DFT results

## cubic NiInBi in F-43m
r2SCAN meta-GGA results
bulk modulus K: 82 GPa